We ran DFT-PBEsol on Zr2TaMn3 (P4/mmm) (-0.8% uniaxial strain along [001]) and found that its average DOS within approximately ±0.2 eV of the Fermi level is 0.987 states/eV per atom, its maximum site-projected spin moment is 0.000 Bohr magnetons, its strain energy is 0.833 meV per atom and its uniaxial stress (+ tensile, − compressive) is -2.357 GPa.

When SbTaO₄ (Cmc2₁, No. 36) is calculated with DFT (r2SCAN), the heat of formation is -2.41 eV/atom.

When CaLaPt₂Ni₆B₂ (P6/mmm, No. 191) ((0001) biaxial strain, ε = -1%) is calculated with WC, the average DOS within approximately ±0.4 eV of the Fermi level is 0.444 states/eV per atom, the strain energy is 2.872 meV per atom and the average in-plane normal stress (+ tensile, − compressive) is -3.298 GPa.

When Pb₂AlNbO₆ (Fm3̄m, No. 225) is calculated with DFT-PBEsol, the heat of formation is -2.26 eV/atom.